When rhombohedral Y$_2$GeI$_2$ in No. 166 is calculated with HSE06+D3, the formation energy per atom is -1.45 eV per atom.
When ThCr2Si2 in I4/mmm is calculated with DFT-r2SCAN, the formation energy per atom is -0.57 eV per atom.
We ran DFT-r2SCAN on rhombohedral rubidium tin oxide Rb$_2$Sn$_2$O$_3$ in No. 166 and found that its formation energy per atom is -1.57 eV per atom.
When Li3ScMg4 in Im-3m is calculated with DFT-r2SCAN, the formation energy per atom is 0.04 eV per atom.